Crystal, Theory, Most stable charge with Fermi level in mid gap [e], Highest stable charge [e], Lowest stable charge [e]
W_Se point defect in suspended monolayer 2H-MoSe2, HSE06, 0.00, 1, -1